Simulation summary

PBE predicts that orthorhombic InAuCu in Imma has a near-Fermi-level density of states (DOS, window half-width ≈ 0.2 eV) of 0.350 states/eV per atom.
revPBE predicts that rhombohedral IrCo$_{3}$Si$_{4}$ in R3 has a volume per atom of 11.8 Å^3/atom.
HSE03 gives orthorhombic CuInSn$_{2}$O$_{6}$ in Pmm2 (uniaxial strain ε = +1.2% along [001]) a magnetic moment of 0.01 μB/atom.
r2SCAN gives monoclinic HfZrN$_{2}$O in Cm (+4.5% biaxial (010) strain at constant perpendicular cell length) an electron effective mass m* of 2.15 mₑ.
r2SCAN gives tetragonal ZrVC$_{2}$ in P4/mmm a near-Fermi-level density of states (DOS, window half-width ≈ 0.2 eV) of 0.472 states/eV per atom and a mean magnitude of the group velocity on the Fermi surface of 4.131 10⁵ m/s.
PBEsol gives monoclinic ZrSn$_{2}$N$_{4}$ in Pm an electron effective mass m* of 0.24 mₑ.
PBEsol predicts that tetragonal Sr$_{2}$CaTi$_{3}$O$_{9}$ in P4/mmm has a unit-cell edge length a of 3.879 Å, a unit-cell parameter c of 11.63 Å, a mass per unit volume of 4.770 g cm⁻³, an average distance from each atom to its closest neighbor of 2.093 Å, a minimum first-shell distance around Sr of 2.743 Å and a maximum first-shell bond length around strontium of 2.765 Å.
AM05 predicts that orthorhombic LaHfCoAu in Amm2 (remark: doubtful: it includes the strain energy of another functional's geometry) has an E$_{form}$ of -0.27 eV atom⁻¹.
PBEsol gives PbSi3C2Ge2 in P3m1 (on the lattice of SnSi3C2Ge2) a near-Fermi-level density of states (DOS, window half-width ≈ 0.2 eV) of 0.208 states/eV per atom.
HSE06@PBE predicts that cinnabar (mercuric sulfide) in P3$_{2}$21 has a calculated band gap E$_{g}$ of 1.95 eV. When it is measured, the band gap is 2.0 eV (hexagonal, 300 K).
revPBE gives Ag2PdAl in F-43m a near-Fermi-level density of states (DOS, window half-width ≈ 0.2 eV) of 0.335 states/eV per atom and a mean magnitude of the group velocity on the Fermi surface of 11.15 10⁵ m/s.
r2SCAN predicts that orthorhombic ScNbH$_{2}$ in Pmmm has a calculated band gap E$_{g}$ of 0.00 eV.